DFT results

Crystal & Symmetry & Case & Method & Theoretical VBM–CBM gap [eV] \\
\hline
SnSi₆Ge₇ & R3 & -1.6% (0001) biaxial strain & GFN1-xTB (tight binding) & 0.27 \\
In₂GeSiO₇ & Cm & (001) in-plane biaxial strain of -3%, no out-of-plane cell relaxation & PBE+rVV10L & 2.71 \\
IrNiCu2 & P4mm & - & PBE & 0.00 \\
LiAuF6 & R-3 & - & GW (G0W0@PBE) & 5.46 \\
HCdOCl & P63mc & - & HSE06@PBE & 3.84 \\
HfSi₄C₅ & I-4m2 & - & r2SCAN0 & 2.31 \\
ordered Sn₀.₅Ge₀.₅C₄ & R3m & - & GFN1-xTB (tight binding) & 0.00 \\
TiZrHfPb₃O₉ & P3m1 & +2% (0001) biaxial strain & PBEsol & 2.67 \\
Ni4AgCuBi2 & Pm & - & AM05 & 0.00 \\
ordered Hf₀.₂₅Zr₀.₇₅O₂ & P1 & [001] axis strained uniaxially by -1.5% & PBE & 3.67 \\
tetragonal LaOF & - & - & BLYP & 4.49 \\
HfTiN2O & Cm & +1.12% shear strain between [100] and [010] & PBEsol & 1.48 \\